DFT results

[r2SCAN+U] CrOsO4 [I41md]: shear modulus μ = 90 GPa, E-modulus = 239 GPa
[r2SCAN+U] triclinic TiTaO₄ [P-1] (remark: the magnetic order is undecided): total magnetic moment per atom = 0.17 μ_B/atom
[r2SCAN meta-GGA] tetragonal Co₆RhPt [P4/mmm]: shear modulus μ = 106 GPa, E-modulus = 271 GPa
[r2SCAN+rVV10] tetragonal Zn₂HfSnN₄ [I-4]: average volume per atom = 13.4 Å3/atom
[r2SCAN+rVV10] ZnBeSe2 [P41212]: average volume per atom = 20.5 Å3/atom
[r2SCAN meta-GGA] monoclinic HfZr₄C₄ [Cm]: calculated electronic band gap = 0.00 eV
[HSE06 hybrid DFT] trigonal K₃Ni₄Ta₃O₁₇ [P3m1]: calculated lowest direct bandgap = 1.61 eV
[DFT-LDA] monoclinic Y₃FeNi(20-3) surface [C2/m], no spin: electron work function = 2.87 eV
[r2SCAN meta-GGA] Sc2ZrTaN5 [P63/mmc]: density ρ = 6.51 g/cm³, energy above the convex hull of competing phases = 135 meV/atom, atomisation energy per atom = 6.76 eV per atom, electronic density of states at the Fermi level N(EF) = 0.10 per eV per atom
[r2SCAN+rVV10] monoclinic GaGeF₇ [P2₁/c]: formation energy per atom = -2.73 eV per atom
[r2SCAN+U] orthorhombic InTiO₃ [Cmc2₁]: density ρ = 4.84 g/cm³, energy above the convex hull of competing phases = 118 meV/atom
[HSE06 hybrid DFT] KBiScOsO6 [R3]: calculated electronic band gap = 1.84 eV
[r2SCAN meta-GGA] orthorhombic Pd₂C [Amm2]: density ρ = 9.89 g/cm³, atomisation energy per atom = 4.67 eV per atom, electronic density of states at the Fermi level N(EF) = 0.27 per eV per atom
[r2SCAN+U+rVV10] hexagonal InCrBr₇ [P6₃/mmc]: total magnetic moment per atom = 0.00 μ_B/atom
[r2SCAN+rVV10] Y2SbO5 [P-1]: average volume per atom = 13.5 Å3/atom
[r2SCAN meta-GGA] CaCuO2 [P4/mmm]: largest site-resolved magnetic moment = 0.47 Bohr magnetons, spontaneous magnetization = 0.00 T, energy advantage of parallel spin alignment over the best alternative arrangement = -40 meV per magnetic atom; vs measured: ordered moment 0.51 μB (for Cu)
[G0W0@r2SCAN] orthorhombic LiMgVO₄ [Cmcm]: calculated difference between the direct and fundamental G0W0 band gaps without excitonic effects = 0.17 eV
[r2SCAN+U] monoclinic SrMnO₂(SO₄) [P2₁/c]: formation energy per atom = -2.24 eV per atom
[r2SCAN meta-GGA] tetragonal Hf₂MnCo(103) surface [P4/mmm]: electron work function = 4.01 eV
[r2SCAN meta-GGA] cubic Ca₂Sb₂O₇ [Fd-3m]: high-frequency dielectric constant ε∞ (r2SCAN) = 3.94
[HSE06+D3] monoclinic Y₂CoSnO₆ [P2₁/c]: calculated electronic band gap = 4.44 eV
[r2SCAN+rVV10] cubic CaPtTe [F-43m]: density ρ = 8.37 g/cm³, energy above the convex hull of competing phases = 221 meV/atom, atomisation energy per atom = 4.69 eV per atom, electronic density of states at the Fermi level N(EF) = 0.01 per eV per atom
[r2SCAN meta-GGA] orthorhombic TiTa₂ON₄(011) surface [Pmma]: surface energy σ = 1.14 J m-2
[r2SCANh] tetragonal MgBeSe₂ [I-42d]: calculated electronic band gap = 3.79 eV